Computed values

Q: What does PBEsol+DMFT give for Al$_2$FeRu [Fm$\bar{3}$m, #225]?
A: The maximum PM-phase persistent d-shell moment is 0.945 μ_B, the maximum instantaneous local moment of a d shell is 1.862 μ_B and the quasiparticle mass renormalisation is 1.826.

Task: estimate the PBEsol+DMFT result for AuMnO$_3$ [P$\bar{1}$, #2] (remark: not the ground state).
Answer: maximum PM-phase persistent d-shell moment 3.873 μ_B and maximum instantaneous local moment of a d shell 3.956 μ_B

Q: What does PBEsol+DMFT give for the (11-20) surface of CoNi3Cu3 [R3m] (3.7 Å film)?
A: The maximum PM-phase persistent d-shell moment is 1.537 μ_B, the maximum instantaneous local moment of a d shell is 1.847 μ_B and the quasiparticle mass renormalisation is 3.862.

Task: estimate the PBEsol+DMFT result for a 2D sheet of TiAsS$_4$ [P2/m, #10] (1 layer thick).
Answer: maximum PM-phase persistent d-shell moment 0.103 μ_B, maximum instantaneous local moment of a d shell 1.447 μ_B and quasiparticle mass renormalisation 1.050

Q: What does PBEsol+DMFT give for a neutral Hf-on-Cr antisite in Hf4Cr2CN5 [P-3m1] (48-atom cell)?
A: The maximum PM-phase persistent d-shell moment is 2.670 μ_B and the maximum instantaneous local moment of a d shell is 2.975 μ_B.

Q: What does PBEsol+DMFT give for a thin (100)-oriented layer of NiSr$_2$O$_3$Cl (t ≈ 8 Å, outermost Ni atoms replaced with Mn)?
A: The maximum PM-phase persistent d-shell moment is 3.006 μ_B and the maximum instantaneous local moment of a d shell is 3.194 μ_B.

Q: What does PBEsol+DMFT give for a Zn-on-Pd substitution (site 1 of 2) in InAu$_{12}$Pd$_3$ [P4/mmm, #123] (site fraction 1/6)?
A: The maximum PM-phase persistent d-shell moment is 0.016 μ_B and the maximum instantaneous local moment of a d shell is 0.596 μ_B.

Task: estimate the PBEsol+DMFT result for a (001)-oriented surface of CrZrB [P4/nmm, #129] (6.7 Å thick layer).
Answer: maximum PM-phase persistent d-shell moment 0.166 μ_B, maximum instantaneous local moment of a d shell 1.858 μ_B and quasiparticle mass renormalisation 1.087

Task: estimate the PBEsol+DMFT result for TaRuPt4 [F-43m].
Answer: maximum PM-phase persistent d-shell moment 0.747 μ_B, maximum instantaneous local moment of a d shell 1.706 μ_B and quasiparticle mass renormalisation 1.588

Q: What does PBEsol+DMFT give for an Os-on-Fe substitution in Fe$_2$Mn$_3$Ge$_3$ [P6$_3$/mcm, #193] (site fraction 1/8)?
A: The maximum PM-phase persistent d-shell moment is 3.157 μ_B and the maximum instantaneous local moment of a d shell is 3.396 μ_B.

Task: estimate the PBEsol+DMFT result for Ni$_3$FeP$_2$ [C2/c, #15].
Answer: maximum PM-phase persistent d-shell moment 0.093 μ_B and maximum instantaneous local moment of a d shell 1.654 μ_B

Q: What does PBEsol+DMFT give for a neutral vacancy on the Pd sublattice (next to 2 Co, 6 Ni and 5 Pd) in Ni$_5$Pd$_2$Co$_3$ [Cm, #8] (supercell of 30 atoms)?
A: The maximum PM-phase persistent d-shell moment is 1.514 μ_B and the maximum instantaneous local moment of a d shell is 1.857 μ_B.

Task: estimate the PBEsol+DMFT result for a neutral vacancy on the vanadium sublattice in Al$_3$Fe$_4$V [P4/mmm, #123] (supercell of 32 atoms).
Answer: maximum PM-phase persistent d-shell moment 0.623 μ_B and maximum instantaneous local moment of a d shell 1.841 μ_B

Q: What does PBEsol+DMFT give for the (111) surface of Fe2Rh6B [Fm-3m] (4.5 Å film)?
A: The maximum PM-phase persistent d-shell moment is 2.996 μ_B and the maximum instantaneous local moment of a d shell is 3.133 μ_B.

Q: What does PBEsol+DMFT give for a Ni-on-Fe substitution (8-fold site) in eta-Fe$_5$Si$_3$ (site fraction 1/20)?
A: The maximum PM-phase persistent d-shell moment is 1.088 μ_B and the maximum instantaneous local moment of a d shell is 1.996 μ_B.

Task: estimate the PBEsol+DMFT result for a 2D sheet of BiPd$_5$Se$_2$ [I4/mmm, #139] (3 ML).
Answer: maximum PM-phase persistent d-shell moment 0.035 μ_B, maximum instantaneous local moment of a d shell 0.776 μ_B and quasiparticle mass renormalisation 1.052

Task: estimate the PBEsol+DMFT result for neutral Sc on the W site in Ru$_5$WSc$_4$ [P4/mmm, #123] (supercell of 40 atoms).
Answer: maximum PM-phase persistent d-shell moment 0.054 μ_B and maximum instantaneous local moment of a d shell 1.480 μ_B

Task: estimate the PBEsol+DMFT result for RuNaRb$_2$F$_6$ [Fm$\bar{3}$m, #225].
Answer: maximum PM-phase persistent d-shell moment 0.959 μ_B and maximum instantaneous local moment of a d shell 1.226 μ_B

Q: What does PBEsol+DMFT give for Nb$_2$CuO$_6$ [P$\bar{1}$, #2] (remark: not the ground state)?
A: The maximum PM-phase persistent d-shell moment is 0.845 μ_B and the maximum instantaneous local moment of a d shell is 0.941 μ_B.

Q: What does PBEsol+DMFT give for a neutral vacancy on the P sublattice in AlCr$_6$P [Pm$\bar{3}$, #200] (supercell of 32 atoms)?
A: The maximum PM-phase persistent d-shell moment is 0.176 μ_B and the maximum instantaneous local moment of a d shell is 1.972 μ_B.

Task: estimate the PBEsol+DMFT result for Ni$_2$VTa$_5$ [P$\bar{4}$m2, #115].
Answer: maximum PM-phase persistent d-shell moment 0.522 μ_B, maximum instantaneous local moment of a d shell 1.937 μ_B and quasiparticle mass renormalisation 1.223

Q: What does PBEsol+DMFT give for Rb2MnHgCl6 [R-3] (remark: not the ground state)?
A: The maximum PM-phase persistent d-shell moment is 4.841 μ_B and the maximum instantaneous local moment of a d shell is 4.858 μ_B.

Task: estimate the PBEsol+DMFT result for Ga$_3$AlIrCo$_3$ [Pmmm, #47].
Answer: maximum PM-phase persistent d-shell moment 0.253 μ_B, maximum instantaneous local moment of a d shell 1.369 μ_B and quasiparticle mass renormalisation 1.477

Task: estimate the PBEsol+DMFT result for alpha-V2O5 [Pmmn].
Answer: maximum PM-phase persistent d-shell moment 0.000 μ_B and maximum instantaneous local moment of a d shell 1.462 μ_B